According to DFT-HSE06, tetragonal B2La2N2NiRh in P-4m2 has a bulk elastic modulus of 169 GPa.

At the DFT (LDA) level, the (110) surface of Y3CoTe in P21/m (13.8 Å film) shows a work function φ of 3.49 eV.

At the HISS level, ScTe2 in Immm shows a theoretical E_gap of 0.00 eV.

According to AM05, a Mg dopant on a Mo site (site 1 of 2) in trigonal molybdenum mononitride in P31c (substitution level 1/24) has a mean density of states in a window of roughly ±0.4 eV centred on E_F of 0.403 states/eV per atom.

At the DFT-r2SCAN level, a Sb dopant on a Bi site (12-fold site) in tetragonal intermetallic Ba2GaBi5 in I4mm (substitution level 1/20) (remark: doubtful: it includes the strain energy of another functional's geometry) shows a ΔE_sub of -0.49 eV.

At the PBEsol+DMFT level, a Ca dopant on a Sr site in tetragonal NNi2Si2Sr in I4/mmm (substitution level 1/5) shows a long-time d-shell moment in the paramagnet (maximum over sites) of 0.054 Bohr magnetons and a maximum short-time (τ = 0) d-shell moment of 0.974 Bohr magnetons.

At the DFT-PBEsol level, Ag substituting for Zn in ScHfZnIn in P4mm (1 in 8) shows a mean density of states in a window of roughly ±0.4 eV centred on E_F of 0.770 states/eV per atom.

At the DFT-HSE06 level, hexagonal scandium aluminum nitride ScAl2N3 in P-6m2 shows a theoretical width of the largest electronic gap close to E_F of 3.690 eV and a theoretical E_LUMO − E_HOMO of 3.690 eV.

At the DFT-HSE06 level, a neutral Al-on-Ni antisite in ScHf2NiCu2Al3 in Amm2 (36-atom cell, from the pure elements) (remark: doubtful: it includes the strain energy of another functional's geometry) shows an E_f of 1.49 eV.

At the DFT (LDA) level, a Bi dopant on a S site (site 3 of 4) in monoclinic rubidium niobium sulfide RbNbS3 in Cm (substitution level 1/18) (remark: doubtful: it includes the strain energy of another functional's geometry) shows a ΔE_sub of 2.05 eV.

At the HISS level, monoclinic intermetallic Fe2Co3PdPt in Cm shows a mean density of states in a window of roughly ±0.4 eV centred on E_F of 0.278 states/eV per atom, a spin polarization around the Fermi energy of -19.15 %, a highest spin moment of any atom of 3.436 Bohr magnetons and a Fe2Co3Pt2–Fe2Co3Pd2 mixing energy (C2/m endmembers as reference) of -14.15 meV/atom.

According to BEEF-vdW, orthorhombic intermetallic IrNi2CuAl4 in Pmm2 has a mean density of states in a window of roughly ±0.4 eV centred on E_F of 0.331 states/eV per atom.

According to DFT-PBEsol, the (110) surface of Sr2MgBi2 in Cmc21 (14.1 Å film) has an E_vac − E_VBM of 3.02 eV.

At the MACE-MPA-0 (machine-learned potential) level, YScIr in Pnma (remark: doubtful: it relaxed to a cell whose proportions differ from the given one's by over 8%) shows a volume per atom of 22.2 Å^3/atom.

According to DFT-r2SCAN, neutral antisite Rh on the Ge sublattice (5-fold site) in tetragonal lanthanum rhodium zinc germanide La2Rh4ZnGe3 in P-4m2 (30 atoms per supercell) has a mean density of states in a window of roughly ±0.4 eV centred on E_F of 0.566 states/eV per atom.

At the DFT-HSE06 level, a Mg dopant on a Mo site in trigonal molybdenum monophosphide in P3m1 (substitution level 1/18) (remark: doubtful: it includes the strain energy of another functional's geometry) shows a ΔE_sub of 1.84 eV.

At the DFT-r2SCAN level, rhombohedral scandium hafnium nitride Sc3Hf5N8 in R-3m shows a cell parameter a of 6.380 Å and a unit-cell parameter c of 15.63 Å.

According to DFT-PBEsol, rhombohedral intermetallic LaRhCuZn in R3m has a lowest optical-branch frequency at the BZ center (negative for an imaginary mode) of 74.28 cm⁻¹.

According to DFT-HSE06, a Te dopant on an I site (site 2 of 2) in orthorhombic indium tin iodide InSnI3 in Cmcm (substitution level 1/18) (remark: doubtful: it includes the strain energy of another functional's geometry) has a ΔE_sub of 1.52 eV.

At the optB88-vdW level, a Mn dopant on a W site in monoclinic barium tungsten oxide BaW2O6 in C2/m (substitution level 1/8) shows a theoretical E_LUMO − E_HOMO of 0.625 eV.

According to vdW-DF-cx, a B dopant on a C site in tetragonal BiCCaLa2 in P4/mmm (16.7% B substitution) has a mean density of states in a window of roughly ±0.4 eV centred on E_F of 0.570 states/eV per atom.

At the DFT-HSE06 level, a Pt dopant on a Pd site (9-fold site) in hexagonal intermetallic CaPd4Al6 in P-6m2 (substitution level 1/12) shows a mean density of states in a window of roughly ±0.4 eV centred on E_F of 0.286 states/eV per atom.

At the LAK level, orthorhombic intermetallic MgHfBi in Fmmm shows a mean density of states in a window of roughly ±0.4 eV centred on E_F of 0.424 states/eV per atom.

According to MACE-MPA-0 (machine-learned potential), rhombohedral strontium gold silicide SrAu6Si in R-3m (remark: without LO-TO splitting) has a maximum zone-center phonon frequency (no LO-TO splitting) of 324 cm⁻¹.